Computed values

- Ga$_{2}$BaTeO$_{6}$ (C2/c, No. 15): DFT-r2SCAN bulk modulus K 59 GPa
- YHfSn intermetallic (P4/nmm, No. 129): DFT-r2SCAN N(E$_{F}$) 0.57 per eV per atom